We ran HSE06 hybrid DFT on a sheet of WMoS3Se (+2% uniaxial strain in its plane, at right angles to a shortest lattice vector) (remark: doubtful) and found that its ionization potential (IP) is 6.31 eV.
We ran DFT-LDA on a two-dimensional (2D) nanosheet of PbFBr and found that its ionization potential (IP) is 7.18 eV.
When a two-dimensional (2D) nanosheet of VI3 is calculated with DFT (PBEsol), the ionization potential (IP) is 5.22 eV.
We ran DFT (PBEsol) on a two-dimensional (2D) nanosheet of ordered BiOCl0.5Br0.5 (biaxial in-plane strain ε = -2%) (remark: doubtful) and found that its ionization potential (IP) is 7.15 eV.
When a two-dimensional (2D) nanosheet of Zr3TeSeS4 is calculated with rSCAN, the ionization potential (IP) is 6.21 eV.
We ran r2SCAN meta-GGA on a sheet of SnInBiTe4 (remark: doubtful) and found that its ionization potential (IP) is 5.32 eV.
When a two-dimensional (2D) nanosheet of GaB3N2P2 (uniaxially strained in-plane by +2%, normal to a shortest lattice vector, remaining dimensions unchanged) is calculated with WC (remark: doubtful), the ionization potential (IP) is 5.20 eV.
When a two-dimensional (2D) nanosheet of ordered SnSe0.5Te0.5 (biaxial in-plane strain ε = +2%) is calculated with r2SCAN meta-GGA, the ionization potential (IP) is 4.69 eV.
When a sheet of InSbSnTe4 is calculated with MS2 (remark: doubtful), the ionization potential (IP) is 4.72 eV.
We ran PBEsol+D3 on a two-dimensional (2D) nanosheet of ordered Sn0.5Ge0.5S2 (same cell size and shape as SnGeSe4) and found that its ionization potential (IP) is 6.73 eV.
When a two-dimensional (2D) nanosheet of GeSb2Se4 is calculated with rev-vdW-DF2 (remark: doubtful), the ionization potential (IP) is 5.04 eV.
When a sheet of MgCl2 is calculated with WC, the ionization potential (IP) is 8.28 eV.
We ran r2SCAN meta-GGA on a two-dimensional (2D) nanosheet of CdI2 and found that its ionization potential (IP) is 6.69 eV.
We ran HSE06@PBE on a two-dimensional (2D) nanosheet of AsSbSeTe2 (remark: doubtful) and found that its ionization potential (IP) is 5.48 eV.
When a two-dimensional (2D) nanosheet of ordered AgBr0.5I0.5 is calculated with MS2 (remark: doubtful), the ionization potential (IP) is 6.19 eV.
When a two-dimensional (2D) nanosheet of ZnSnSe2 (biaxial in-plane strain ε = +1.2%) is calculated with PBEsol+D3(BJ) (remark: doubtful), the ionization potential (IP) is 5.26 eV.
When a two-dimensional (2D) nanosheet of ordered PbSe0.5Te0.5 (same cell size and shape as Sn2SeTe) is calculated with HSE06 hybrid DFT (remark: doubtful), the ionization potential (IP) is 4.40 eV.
When a two-dimensional (2D) nanosheet of InSiTe3 (biaxial in-plane strain ε = -1.5%) is calculated with DFT-LDA, the ionization potential (IP) is 5.21 eV.
We ran DFT-LDA on a two-dimensional (2D) nanosheet of ordered HfS1.5Se0.5 and found that its ionization potential (IP) is 6.21 eV.
We ran HSE06@PBE on a two-dimensional (2D) nanosheet of BiSb3SeTe5 (uniaxially strained in-plane by +4%, normal to a shortest lattice vector, remaining dimensions unchanged) (remark: doubtful) and found that its ionization potential (IP) is 5.29 eV.
We ran HSE06@PBE on a two-dimensional (2D) nanosheet of ordered PbS0.5Se0.5 (remark: doubtful) and found that its ionization potential (IP) is 4.56 eV.
When a two-dimensional (2D) nanosheet of SnS2 (biaxial in-plane strain ε = +2%) is calculated with PBEsol+D3(BJ), the ionization potential (IP) is 6.86 eV.
We ran DFT (PBEsol) on a two-dimensional (2D) nanosheet of ScSb3Se4Te2 (uniaxially strained in-plane by +3%, normal to a shortest lattice vector, remaining dimensions unchanged) (remark: doubtful) and found that its ionization potential (IP) is 5.62 eV.
We ran DFT (PBEsol) on a two-dimensional (2D) nanosheet of ordered In0.5Ga0.5S0.5Se0.5 (biaxial in-plane strain ε = +0.75%) and found that its ionization potential (IP) is 5.49 eV.